First-principles data

Compound & System & Method & Remark & Result \\
\hline
missing O atom near the interface of amorphous HfO₂ with amorphous InGa₃Zn₂O₈ & mixed Hf/In coordination (2 Hf, 1 In), 0.2 Å inside a-HfO₂ from interface 1 & HSE06 hybrid DFT & one site in one model; one charge is only metastable; includes a wider rearrangement of the stack; a lower structure may be missing; this method missed its lab check & (+2/0) charge transition level above the a-InGa₃Zn₂O₈ VBM 3.86 eV; energy from the +2/0 transition level up to the amorphous InGa₃Zn₂O₈ CBM -1.00 eV; (+2/0) charge transition level above the a-HfO₂ VBM 3.30 eV; energy from the +2/0 transition level up to the amorphous HfO₂ CBM 2.25 eV \\
missing O atom near the interface of amorphous Al₂O₃ with amorphous InGa₃Zn₂O₈ & mixed Ga/Zn coordination (2 Ga, 2 Zn), 5.0 Å inside a-InGa₃Zn₂O₈ from interface 2 & TASK & one site in one model; a metastable level in HSE06; the same calculation in HSE06 missed its lab check & (+1/0) charge transition level above the a-InGa₃Zn₂O₈ VBM 1.61 eV \\